Calculated properties

| Crystal | Case | Theory | Remark | Result |
|---|---|---|---|---|
| clean TiN(100) slab | surface Ti atom (bonded to 5 N, and to C of the adsorbate; level with the adsorbate-free surface's top heavy atom) beside reacted hexafluorobutadiene (split into C4F5 (on Ti) and F (on Ti)), at a coverage of 0.86/nm² | r²SCAN ΔSCF on r²SCAN+rVV10 geometries | its lab check passed, but had no case like this; its calibration, in a metal, may not carry over; other products may be lower | Ti 2p3/2 core-level binding energy relative to EF (calibrated against one experimental peak) 454.94 eV |
| clean C54-TiSi2(001) | surface Ti atom (bonded to 6 Si, and to O and N of the adsorbate; 0.1 Å above the adsorbate-free surface's top heavy atom) beside intact adsorbed NO, at a coverage of 0.64/nm² | r²SCAN ΔSCF on r²SCAN+rVV10 geometries | its lab check passed, but had no case like this; the thin slab distorts; the surface is metastable, as it has a lower form; its calibration, in a metal, may not carry over; at best metastable, as a reacted form is lower | Ti 2p3/2 core-level binding energy relative to EF (calibrated against one experimental peak) 454.20 eV |
| monoclinic HfO2(010) slab contacted on both sides by TiN(001), with a surplus of 3.7 O atoms nm⁻² | Ti atom (bonded to 1 H at 1.92 Å and 5 N at 1.99 to 2.16 Å; bonded to the added H; 2.1 Å into the electrode from the electrode's outer plane) at interstitial H (2.7 Å into the electrode from the electrode's outer plane) in a stack | LAK ΔSCF on r²SCAN geometries | atoms' shifts narrowly missed their lab check; one small model of the interface | Ti 2p3/2 core-level binding energy referenced to EF and calibrated against one experimental peak 454.74 eV; Ti 2p binding energy shift with respect to the average peak position within the electrode without the defect -0.09 eV |
| clean (101) face of TiO2 in the anatase structure | surface Ti atom (bonded to 6 O; 1.4 Å below the surface's top heavy atom; one of 6 alike) | r²SCAN ΔSCF on r²SCAN+rVV10 geometries | its calibration, in a metal, may not carry over; less sure for a transition metal in a compound | titanium 2p3/2 ionisation energy referred to the vacuum level and calibrated against one measured line 463.46 eV |
| amorphous InGaZnO4 with a surface OH density of 6.9 nm⁻² | Ti atom (bonded to 4 Cl, and to O of the surface) of intact adsorbed TiCl4, at a coverage of 0.86/nm² | PBEsol ΔSCF on r²SCAN+rVV10 geometries | its lab check passed, but had no case like this; one small patch, and a learned potential made the glass; the surface is metastable, as it has a lower form; its calibration, in a metal, may not carry over; a bond of the surface opens; less sure, as electrons probably drifted into a level that the hole pulls down; less sure for a transition metal in a compound | Ti 2p3/2 XPS binding energy referred to the vacuum level of the surface before adsorption and calibrated to a single measured peak 462.00 eV |
| monoclinic ZrO2(010) slab contacted on both sides by TiN(001), with a surplus of 5.5 O atoms nm⁻² | Ti atom (bonded to 1 O at 1.98 Å and 5 N at 2.04 to 2.20 Å; 3.1 Å from the defect's centre; in the electrode's outer plane) at C on O's site (0.8 Å outside the electrode's outer plane) in a stack | LAK ΔSCF on r²SCAN geometries | atoms' shifts narrowly missed their lab check; one small model of the interface; includes a wider rearrangement of the stack; atoms move off their sites | Ti 2p3/2 core-level binding energy referenced to EF and calibrated against one experimental peak 455.75 eV; Ti 2p binding energy shift with respect to the average peak position within the electrode without the defect 0.83 eV |
| Al2O3 (amorphous) contacted on both sides by TiN(001) | Ti atom (bonded to 5 N at 2.00 to 2.11 Å; in the electrode's outer plane) in a stack | PBEsol ΔSCF on r²SCAN geometries | atoms' shifts narrowly missed their lab check; one small model of the interface; the stack has a lower, rebuilt form | Ti 2p3/2 core-level binding energy referenced to EF and calibrated against one experimental peak 455.61 eV; Ti 2p chemical shift from the mean binding energy in the electrode interior 0.00 eV; initial-state ΔBE(Ti 2p) vs. mean line in the electrode interior 0.04 eV; screening part of the Ti 2p XPS chemical shift, measured from the mean peak position inside the electrode -0.04 eV |
| TiN(001)/a-SiO2/TiN(001) (+1.7 O/nm²) | Ti atom (bonded to 5 N at 2.02 to 2.15 Å and 1 O at 2.49 Å; in the electrode's outer plane) in a stack | LAK ΔSCF on r²SCAN geometries | atoms' shifts narrowly missed their lab check; one small model of the interface | Ti 2p3/2 core-level binding energy referenced to EF and calibrated against one experimental peak 455.31 eV; Ti 2p chemical shift from the mean binding energy in the electrode interior 0.34 eV |
| clean α-Al2O3(0001) surface | Ti atom (bonded to 4 Cl, and to 3 O of the surface) of intact adsorbed TiCl4, at a coverage of 0.73/nm² | r²SCAN ΔSCF on r²SCAN+rVV10 geometries | its lab check passed, but had no case like this; partly dissociated, with a bond stretched by over 18%; its calibration, in a metal, may not carry over; less sure, as electrons probably drifted into a level that the hole pulls down; less sure for a transition metal in a compound | Ti 2p3/2 XPS binding energy referred to the vacuum level of the surface before adsorption and calibrated to a single measured peak 463.47 eV |
| clean RuAl(110) slab | Ti atom (bonded to 4 I, and to 2 Ru and 2 Al of the surface) of intact adsorbed TiI4, at a coverage of 1.00/nm² | PBEsol ΔSCF on r²SCAN+rVV10 geometries | its lab check passed, but had no case like this; partly dissociated, with a bond stretched by over 18%; its calibration, in a metal, may not carry over; at best metastable, as a reacted form is lower; less sure for a transition metal in a compound | Ti 2p3/2 core-level binding energy relative to EF (calibrated against one experimental peak) 454.34 eV |
| 0.25 ML O(hcp)/Ru(0001)-(2×2) | Ti atom (in C6H18N3Ti; bonded to 3 N, and to 2 O of the surface) of the adsorbed product of the step Ti(NMe2)4 → Ti(NMe2)3* + NMe2*, at a coverage of 0.99/nm² | PBEsol ΔSCF on r²SCAN+rVV10 geometries | its lab check passed, but had no case like this; its calibration, in a metal, may not carry over; the product may have lower forms; less sure for a transition metal in a compound | Ti 2p3/2 core-level binding energy relative to EF (calibrated against one experimental peak) 455.19 eV |
| bare Rh(111) | Ti atom (bonded to 4 F, and to Rh of the surface) of intact adsorbed TiF4, coverage 1.01 per nm² | RPBE ΔSCF on r²SCAN+rVV10 geometries | its lab check passed, but had no case like this; its calibration, in a metal, may not carry over; less sure for a transition metal in a compound | Ti 2p3/2 core-level binding energy relative to EF (calibrated against one experimental peak) 455.90 eV |